DFT results

1. amorphous form of InGaZnO₄, In atom (bonded to 5 O; 3.88 Å from the defect) at an O vacancy (charge +2; the missing O was bonded to 1 Ga and 3 Zn; nearest metals Zn at 2.1 Å, Zn at 2.6 Å, Zn at 2.7 Å, Ga at 2.9 Å and In at 3.5 Å): HSE06 on r2SCAN geometries (remark: such values missed their lab check, which had only other elements; a learned potential made the glass) indium-115 quadrupolar coupling C_Q 285 MHz